First-principles data

Within r²SCAN, a Ga atom (neighbours O at 1.87, 1.89 and 1.91 Å; H at 1.56 Å; nearest metal In at 2.91 Å; 1.53 Å from the defect) at an O vacancy holding one H (charge +1; as H on metal; the missing O was bonded to 1 Ga and 2 Zn; nearest metals Ga at 1.5 Å, Zn at 2.0 Å, Zn at 2.6 Å, Ga at 2.9 Å and Ga at 2.9 Å) in a-InGaZnO4 (cooling rate 3 K/ps) (remark: such values missed their lab check; a learned potential made the glass; includes a lasting rearrangement of the glass; the sign means little, as η is near 1) is found to have a ⁷¹Ga quadrupolar coupling constant C_Q of 21.3 MHz and an EFG asymmetry parameter η of 0.91.